Compound; Space group; System; Method; Remark; Lattice thermal conductivity κ_L at 200 K [W m-1 K-1]; Lattice thermal conductivity κ_L at 400 K [W m-1 K-1]; Lattice thermal conductivity κ_L at 600 K [W m-1 K-1]
zinc-blende InAs; F-43m; interstitial B, charge +1, no free-carrier scattering, 1e20 defects/cm³; r2SCAN + T-matrix and Boltzmann transport; "this method missed its lab check on dopants that give free carriers; the defect's scattering is probably a little low; the host's gap nearly or wholly closes in this functional"; 14.3; 8.20; 5.76
AlSb; -; Ge_{Al} center, q = -1, Ge relaxed off-site to a vacancy–interstitial-like geometry, no electron–phonon scattering, defect density 1e20 cm⁻³; PBEsol (partly with r2SCAN force constants) + T-matrix and Boltzmann transport; "the same calculation in r2SCAN missed its lab check on dopants that give free carriers; the defect's scattering is probably a little low; from a small supercell, whose images affect the defect strongly"; 20.6; 12.2; 8.88
β-Ga2O3; C2/m; interstitial Ni, charge +2, 2 unpaired electrons, no free-carrier scattering, 1e20 defects/cm³, averaged over directions; r2SCAN + T-matrix and Boltzmann transport; "this method missed its lab check on dopants that give free carriers; the defect's scattering is probably a little low; leaves out scattering by the defect's spin or reorientation"; 21.0; 10.8; 7.47
alpha-Al₂O₃; -; Mnᵢ center, q = +3, S = 2/2, n_def = 1×10²⁰ cm⁻³, without phonon–carrier scattering, orientational average; r2SCAN + T-matrix and Boltzmann transport; "this method missed its lab check on dopants that give free carriers; the defect's scattering is probably a little low; leaves out scattering by the defect's spin or reorientation"; 46.8; 21.3; 14.7
GaSb; -; antimony vacancies, charge state +3, free-carrier scattering neglected, defect concentration 1 × 10²⁰ cm⁻³; r2SCAN + T-matrix and Boltzmann transport; "this method missed its lab check on dopants that give free carriers; the defect's scattering is probably a little low; a lower structure may have been missed; this charge state may not be the stable one"; 11.8; 7.94; 6.13
ZnO; -; Pd_{Zn} center, q = +1, S = 3/2, n_def = 1×10²⁰ cm⁻³, without phonon–carrier scattering, orientational average; HSE06 (partly with r2SCAN force constants) + T-matrix and Boltzmann transport; "the same calculation in r2SCAN missed its lab check on dopants that give free carriers; the defect's scattering is probably a little low; leaves out scattering by the defect's spin or reorientation"; 60.4; 28.9; 18.6